Crystal	Space group	Case	measured	Functional	Remark	Result
Re4Mn	R-3m, no. 166	-	-	r²SCAN	-	total magnetic moment per atom 0.00 Bohr magnetons per atom
half-Heusler GdPtSb	-	-	-	r²SCAN	-	total magnetic moment per atom 0.00 Bohr magnetons per atom
FeNi3Ge4	Pm, no. 6	-	-	GGA-PBEsol	-	incompressibility 160 GPa
GeTaN3	C2/m, no. 12	-	-	r²SCAN	-	total magnetic moment per atom 0.00 Bohr magnetons per atom
Zn2AsN3	Imm2	-	-	r²SCAN	-	mean atomic volume 11.5 Å^3/atom
Ba3Mn2As2Te2	R-3m, no. 166	-	-	HSE	-	total magnetic moment per atom 0.00 Bohr magnetons per atom
Y2MgCo5Ni4	Cm, no. 8	-	-	r²SCAN	-	formation enthalpy -0.17 eV/atom
SrGa2Sn3	P42/mmc	-	-	r²SCAN	-	formation enthalpy -0.27 eV/atom
LaO(OH)	P21/m, no. 11	-	density = 5360 kg/m³ (monoclinic)	r²SCAN	-	density 5.31 g/cm3; E_compound − E_competing phases -27 meV atom⁻¹; atomisation energy per atom 5.76 eV/atom
LiZnScN2	P3m1, no. 156	-	-	r²SCAN	-	incompressibility 164 GPa
Ca2Cu5N3	Amm2	-	-	r²SCAN	the magnetic order is undecided	total magnetic moment per atom 0.01 Bohr magnetons per atom
ScSn2SbS6	P21	-	-	HSE06+D3	-	theoretical direct band gap 1.93 eV; theoretical energy gap including spin-orbit interaction 1.86 eV; density 4.46 g/cm3; E_compound − E_competing phases 2 meV atom⁻¹
ordered Ga0.75Al0.25N	Pmn21, no. 31	gap: G0W0, wavelength: 589, thickness: 500	-	r²SCAN	-	theoretical Kane energy parameter of the lowest vertical band-to-band transition 11.58 eV
Ni11IrTa6Te12	Cm, no. 8	-	-	r2SCAN+rVV10	-	incompressibility 54 GPa
Y3O4	C2/m, no. 12	-	-	r²SCAN	-	density 5.24 g/cm3; E_compound − E_competing phases 57 meV atom⁻¹; atomisation energy per atom 7.02 eV/atom
CrB-type MnB	-	-	-	r²SCAN	-	shear modulus of elasticity 197 GPa; modulus of elasticity 469 GPa
HfSnTe3	R-3, no. 148	-	-	r²SCAN	-	mean atomic volume 34.0 Å^3/atom
Al3NTe3	P63/m, no. 176	-	-	PET-MAD, harmonic, on a structure that the potential relaxed and DFT didn't	-	MLIP-predicted lowest ω_opt(Γ) (< 0 if imaginary) 37 cm⁻¹; highest Γ-point phonon frequency without LO-TO splitting (machine-learning potential) 864 cm⁻¹; MLIP-predicted frequency of the softest cell-doubling mode (negative for an unstable mode) 20 cm⁻¹; wavenumber of the largest imaginary mode from a machine-learned force field (written as negative, 0 if absent) 0 cm⁻¹; maximum phonon frequency (machine-learning potential) 889 cm⁻¹; ⟨ωph⟩ (ML potential) 258 cm⁻¹
Sn3O4	C2/m, no. 12	-	-	r2SCAN+rVV10	-	E_compound − E_competing phases 83 meV atom⁻¹
Co2Te3	P-31c, no. 163	-	-	r2SCAN+rVV10	-	shear modulus of elasticity 43 GPa; modulus of elasticity 107 GPa
Cu5Ga3 (001) surface	Pmm2, no. 25	-	-	GGA-PBEsol	-	surface energy σ 1.04 J m-2
TiIrAs	Pnma	-	-	r2SCAN+rVV10	-	formation enthalpy -0.80 eV/atom
MnCoB2 (112) surface	Pmc21, no. 26	-	-	r²SCAN	-	surface energy σ 2.18 J m-2
Fe6AlGe	P4/mmm, no. 123	-	-	r²SCAN	-	mean atomic volume 12.1 Å^3/atom
Ni2Si	Pnma, no. 62	-	bulk modulus = 147 GPa (Pbnm, third-order Birch-Murnaghan fit to 75 GPa, X-ray diffraction)	r²SCAN	-	incompressibility 215 GPa
Ti5Mn3C	P4/mmm, no. 123	-	-	r²SCAN	the magnetic order is undecided	largest atomic magnetic moment 2.91 μB; net magnetization 0.15 T; abs((N_↑ − N_↓)/(N_↑ + N_↓)) at EF 50 %; energy gain of the FM state over the most stable alternative spin configuration 3 meV per magnetic atom
CoSbF6	R3, no. 146	-	-	r2SCAN+U+rVV10	-	mean atomic volume 14.3 Å^3/atom
Ta2VO7	P21/c, no. 14	-	-	r2SCAN+U+rVV10	the magnetic order is undecided	largest atomic magnetic moment 0.78 μB; net magnetization 0.09 T; energy gain of the FM state over the most stable alternative spin configuration 0.0 meV per magnetic atom
CaSiAs2S6	P1	-	-	r²SCAN	-	density 2.47 g/cm3; E_compound − E_competing phases 41 meV atom⁻¹; atomisation energy per atom 3.80 eV/atom
MnTi2GeO6	P-3, no. 147	-	-	r2SCAN+U	-	mean atomic volume 12.8 Å^3/atom
Co2PdGa3	P-3m1, no. 164	-	-	r²SCAN	-	formation enthalpy -0.28 eV/atom
Au2Sc2SnS4	Pm, no. 6	-	-	r2SCAN+rVV10	-	density 6.26 g/cm3; E_compound − E_competing phases 153 meV atom⁻¹; atomisation energy per atom 4.73 eV/atom; D(EF) 0.13 per eV per atom